[PBEsol] HfPdGe (space group P63mc, hexagonal), neutral Vac_Hf center, 36 atoms per supercell: density of states N(E) averaged over approximately EF ± 0.4 eV = 0.411 states/eV per atom
[SOGGA] CuIn2AsSe2 (space group I-4m2, tetragonal), Sb_Se center, substituted fraction x = 1/10: calculated HOMO-LUMO gap = 0.000 eV
[r²SCAN+SOC] Mo2IrRh (space group Pmm2, orthorhombic), neutral Mo_Rh center, 32-atom cell, μi = μi(pure element): formation energy = 1.53 eV
[r2SCAN] Y2Pt9Ag (space group P4/mmm, tetragonal), neutral Pt_Y center, 24 atoms per supercell: mean outward relaxation of the nearest neighbours around the defect = -0.051 Å, maximum host-atom displacement = 0.104 Å
[r2SCAN] Co2NiAl (space group I-4m2, tetragonal), (100) facet, 3.6 Å thick film: WF = 4.62 eV
[PBEsol+D3] gallium-III, (001) facet, 11.2 Å thick film: calculated band gap Eg = 0.00 eV [experimental value: bulk Ga (phase not stated): band gap = 0 eV (a metal, no gap)]
[LDA] Ni2AgCuIn2 (space group P3m1, trigonal), (11-20) facet, 4.3 Å thick film: surface energy σ = 1.36 J m⁻²
[SCAN] Ta4Ni3PtSi4 (space group P-43m, cubic) (remark: doubtful: it includes the strain energy of another functional's geometry): enthalpy of mixing ΔH_mix from the F-43m end members TaPtSi and TaNiSi = -6.365 meV/atom